Q: What does GGA-PBEsol give for orthorhombic CdHg2S3 (Imm2, No. 44) (remark: without LO-TO splitting)?
A: The highest zone-center phonon is 285 cm-1.